Crystal	Case	Functional	Remark	Reaction energy from the separated reactants to the adsorbed products [eV]	Reaction energy including product desorption, relative to the separated reactants [eV]
a-HfO2 (6.7 OH/nm²)	reaction O-H* + Hf(NMe2)4 → O-Hf(NMe2)3* + HNMe2 (Hf(NMe2)4 = tetrakis(dimethylamido)hafnium) at a full inhibitor layer of benzotriazole (bound by benzotriazole + OH* → C6H4N3* + H2O; 4.2 per nm²), 1.19 nm² periodic slab model	r2SCAN+rVV10	not checked against measurements; a surface atom is drawn up, over an unknown barrier; one patch of a glass that a learned potential made	1.32	1.45